DFT results

At the DFT-r2SCAN level, orthorhombic Rh-Au-Al compound RhAuAl2 (Amm2) shows a density of states at the Fermi energy including spin-orbit interaction of 0.36 per eV per atom.
According to DFT-r2SCAN, cubic Ba2ZnPaO6 (barium zinc protactinium oxide) (Fm-3m) has a density of states at the Fermi energy including spin-orbit interaction of 0.37 per eV per atom.
According to r²SCAN+rVV10, tetragonal Ac4BiTe3 (actinium bismuth telluride) (I4/mmm) has a density of states at the Fermi energy including spin-orbit interaction of 0.51 per eV per atom.
According to DFT-r2SCAN, monoclinic Hf2Ti4Sn3C3 (hafnium titanium tin carbide) (C2/c) has a density of states at the Fermi energy including spin-orbit interaction of 0.42 per eV per atom.
At the DFT-r2SCAN level, Li6Sb2S7 (C2/m) shows a density of states at the Fermi energy including spin-orbit interaction of 0.06 per eV per atom.
According to DFT-r2SCAN, monoclinic Pd8SnAs2 (palladium tin arsenide) (C2/m) has a density of states at the Fermi energy including spin-orbit interaction of 0.38 per eV per atom.
At the DFT-r2SCAN level, orthorhombic Y-Pt-Sn compound Y2Pt3Sn5 (Ibam) shows a density of states at the Fermi energy including spin-orbit interaction of 0.33 per eV per atom.
At the DFT-r2SCAN level, trigonal Zr-Ni-Au compound Zr3Ni8Au (P3m1) shows a density of states at the Fermi energy including spin-orbit interaction of 0.71 per eV per atom.